First-principles data

reaction AlH(CH3)2* → AlH(CH3)* + CH3* on Al-terminated θ-CuAl2(001) precovered with 15.7 Al per nm², 1.46 nm² cell; harmonic transition-state theory on rev-vdW-DF2 (remark: this method missed its lab check on clean surfaces' barriers); log10 k_fwd (s⁻¹) at 200 °C: 8.2; log10 k_fwd (s⁻¹) at 300 °C: 8.9; log10 k_fwd (s⁻¹) at 400 °C: 9.4; log10 of the reverse rate coefficient in s⁻¹ per surface site at 300 °C, for unit coverages of the reacting species: 7.2; log10 of the fraction of gas-phase collisions with the surface that lead to reaction at 300 °C: 0.0
reaction SiHCl2(a) → SiHCl(a) + Cl(a) on IrSi(011), Si termination, b < a < c axis convention; harmonic transition-state theory on RPBE//rev-vdW-DF2; log10 k_fwd (s⁻¹) at 200 °C: 11.4; log10 k_fwd (s⁻¹) at 300 °C: 11.6; log10 k_fwd (s⁻¹) at 400 °C: 11.8; log10 of the reverse rate coefficient in s⁻¹ per surface site at 300 °C, for unit coverages of the reacting species: 7.5
elementary step SiH2Br* → SiH2* + Br* over the silicon-terminated (021) facet of C49-phase TiSi2 (axis convention a < c < b); harmonic transition-state theory on optB88-vdW//rev-vdW-DF2 (remark: the same calculation in rev-vdW-DF2 missed its lab check on barriers); log10 k_fwd (s⁻¹) at 200 °C: 6.0; log10 k_fwd (s⁻¹) at 300 °C: 7.1; log10 k_fwd (s⁻¹) at 400 °C: 8.0; log10 of the reverse rate coefficient in s⁻¹ per surface site at 300 °C, for unit coverages of the reacting species: 4.3
scission of surface-bound CCCHCHC(C)CC into surface-bound CHCHCC and CCCC on Ru(10-15); harmonic transition-state theory on optB88-vdW//rev-vdW-DF2 (remark: the same calculation in rev-vdW-DF2 missed its lab check on barriers); log10 k_fwd (s⁻¹) at 200 °C: -0.9; log10 k_fwd (s⁻¹) at 300 °C: 1.7; log10 k_fwd (s⁻¹) at 400 °C: 3.5; log10 of the reverse rate coefficient in s⁻¹ per surface site at 300 °C, for unit coverages of the reacting species: 2.8
reaction IrCp(CO)* → Ir(Cp)* + CO* on Ir(111); harmonic transition-state theory on optB88-vdW//rev-vdW-DF2 (remark: the same calculation in rev-vdW-DF2 missed its lab check on barriers); log10 k_fwd (s⁻¹) at 200 °C: 12.1; log10 k_fwd (s⁻¹) at 300 °C: 12.2; log10 k_fwd (s⁻¹) at 400 °C: 12.3; log10 of the reverse rate coefficient in s⁻¹ per surface site at 300 °C, for unit coverages of the reacting species: 8.0
the reaction BCl* → B* + Cl* on Rh(211); harmonic transition-state theory on optB88-vdW//rev-vdW-DF2 (remark: the same calculation in rev-vdW-DF2 missed its lab check on barriers); log10 k_fwd (s⁻¹) at 200 °C: 9.1; log10 k_fwd (s⁻¹) at 300 °C: 9.7; log10 k_fwd (s⁻¹) at 400 °C: 10.1; log10 of the reverse rate coefficient in s⁻¹ per surface site at 300 °C, for unit coverages of the reacting species: 5.2
the reaction CH3NCH2* → CH3NCH* + H* on Si-terminated CoSi2(111); harmonic transition-state theory on RPBE//rev-vdW-DF2; log10 k_fwd (s⁻¹) at 200 °C: 8.4; log10 k_fwd (s⁻¹) at 300 °C: 9.4; log10 k_fwd (s⁻¹) at 400 °C: 10.1; log10 of the reverse rate coefficient in s⁻¹ per surface site at 300 °C, for unit coverages of the reacting species: 5.4; log10 of the fraction of gas-phase collisions with the surface that lead to reaction at 300 °C: -4.8
reaction NbCp2* → Nb(Cp)* + (Cp)* on Si-terminated NbSi2(10-12); harmonic transition-state theory on RPBE//rev-vdW-DF2; log10 k_fwd (s⁻¹) at 200 °C: 12.4; log10 k_fwd (s⁻¹) at 300 °C: 12.6; log10 k_fwd (s⁻¹) at 400 °C: 12.7; log10 of the reverse rate coefficient in s⁻¹ per surface site at 300 °C, for unit coverages of the reacting species: -0.9
decomposition SiClF* → SiF* + Cl* over Ni-terminated δ-Ni2Si(100), indexed with b < a < c; harmonic transition-state theory on r²SCAN+rVV10//rev-vdW-DF2 (remark: the same calculation in rev-vdW-DF2 missed its lab check on barriers); log10 k_fwd (s⁻¹) at 200 °C: 10.2; log10 k_fwd (s⁻¹) at 300 °C: 10.6; log10 k_fwd (s⁻¹) at 400 °C: 10.9; log10 of the reverse rate coefficient in s⁻¹ per surface site at 300 °C, for unit coverages of the reacting species: 11.3
*SiH3N(C(CH3)(NCH3))(CH3) → *Me-amd + *SiH3 on CoSi(100) (Co/Si-term.), Me-amd: N,N'-dimethylacetamidinate; harmonic transition-state theory on rev-vdW-DF2 (remark: this method missed its lab check on barriers; it probably has a faster way to split; only an estimate, as no saddle converged); log10 k_fwd (s⁻¹) at 200 °C: 11.2; log10 k_fwd (s⁻¹) at 300 °C: 11.4; log10 k_fwd (s⁻¹) at 400 °C: 11.6; log10 of the reverse rate coefficient in s⁻¹ per surface site at 300 °C, for unit coverages of the reacting species: 7.5; log10 of the fraction of gas-phase collisions with the surface that lead to reaction at 300 °C: 0.0
fragmentation of surface-bound RuCl(CO) into RuCl and CO adsorbates on Al-terminated RuAl(100) after preadsorption of 5.6 × 10¹⁴ I atoms/cm², 1.07 nm² cell; harmonic transition-state theory on rev-vdW-DF2 (remark: this method missed its lab check on clean surfaces' barriers; the barrier may be too high, as the path starts above the reactants' lowest state; the saddle has no imaginary mode on a rigid slab; the surface itself rearranges); log10 k_fwd (s⁻¹) at 200 °C: -5.1; log10 k_fwd (s⁻¹) at 300 °C: -1.9; log10 k_fwd (s⁻¹) at 400 °C: 0.3
PH* → H* + P* on Mo(110); harmonic transition-state theory on r²SCAN+rVV10//rev-vdW-DF2 (remark: the same calculation in rev-vdW-DF2 missed its lab check on barriers); log10 k_fwd (s⁻¹) at 200 °C: 11.3; log10 k_fwd (s⁻¹) at 300 °C: 11.6; log10 k_fwd (s⁻¹) at 400 °C: 11.8; log10 of the reverse rate coefficient in s⁻¹ per surface site at 300 °C, for unit coverages of the reacting species: 4.4